Calculated properties

Fe2Se3 (Cmcm) | r²SCAN | ΔHf -0.31 eV atom⁻¹
Fe6Rh2N (P4mm) | r²SCAN | ΔHf -0.11 eV atom⁻¹